Calculated properties

Q: What does r2SCAN give for F on N's site at the threading edge (a-type) dislocation in GaN (space group P63mc) (Burgers vector 1/3⟨11-20⟩, line along [0001], glide plane (1-100), core structure: 5/7 ring, one defect per 10.4 Å of line)?
A: The distance from F to its nearest atom (in the bulk, charge +2) is 2.21 Å and the Löwdin charge of F (in the bulk, charge +2) is -0.41 e.